DFT results

r2SCAN+rVV10 shifted to the HSE06 gap gives C36H28CuN2O2 (space group #2) a refractive index at 589 nm at 60° to the c axis of 1.60, a refractive index at 589 nm in a direction 34° from the a axis of 2.08 and a refractive index at 589 nm in a direction 28° from the b axis of 2.22. r2SCAN+rVV10 shifted to the HSE06 gap gives Tl2NdTbSe4 (space group #10) a refractive index along the b axis at 589 nm of 2.97, a refractive index n_a at 589 nm of 2.98 and a refractive index at 589 nm normal to the ab plane of 3.05.